Computed values

α-cristobalite SiO2(101) with 4.9 single silanols per nm², reaction O-Zr(C5H5)(NMe2)2* + O3 → O-Zr(C5H5)(NMe2)(NMeCH2-OOOH)* (oxidant's insertion; following O-H* + ZrCp(NMe2)3 → O-Zr(C5H5)(NMe2)2* + HNMe2; the grafted Zr is bonded to one O of the surface), 1.63 nm² cell | RPBE//r2SCAN+rVV10 (remark: not checked against measurements; a higher saddle may lie on the way; a lower path may exist; one determinant describes ozone poorly) | transition-state energy (relative to the separated reactants): -0.18 eV | reverse barrier: 1.42 eV
Si(100) 2×1 with both atoms of every dimer bearing one H, etch step (*Si)SiBr3 + Br(g) → *Si• + SiBr4(g) (Br• breaking the last Si-Si back bond; once the site has reacted with 2 HBr), 1.18 nm² cell | rev-vdW-DF2//r2SCAN+rVV10 (remark: r2SCAN+rVV10 missed its lab check on barriers; a barrierless path may exist; semilocal DFT tends to lower or remove radicals' barriers; the path was followed in a higher electronic state; without the halogen atom's spin-orbit coupling) | transition-state energy (relative to the separated reactants): -0.01 eV
As2Se3 (amorphous), reaction Se-Se + H2O → Se-OH + H-Se of one molecule with one Se-Se bond, at one 2.31 Å bond picked as typical, with the attacked Se bonded to 1 Se and 1 As, and the leaving Se to 1 Se and 1 As at an angle of 103° to the bond | r2SCAN on r2SCAN+rVV10 geometries (remark: barely checked against measurements; a learned potential made the glass; other bonds change too; probably about 0.2 eV too low, to judge by coupled cluster on molecules) | transition-state energy (relative to the free gas and the empty glass): 1.58 eV | activation barrier (from the molecule's lowest state beside the bond): 1.93 eV
Si22C22O33H66 supercell representing low-k OSG (SiCOH) with one terminal methyl per Si, reaction Si-O + H2S → Si-SH + H-O of one molecule with one Si-O bond, at one 1.63 Å bond picked as typical, with the attacked Si bonded to 3 O and 1 C, and the leaving O to 2 Si at an angle of 133° to the bond | r2SCAN on r2SCAN+rVV10 geometries (remark: barely checked against measurements; the glass is a bond-switching model; probably about 0.2 eV too low, to judge by coupled cluster on molecules) | transition-state energy (relative to the free gas and the empty glass): 2.03 eV | activation barrier (from the molecule's lowest state beside the bond): 1.75 eV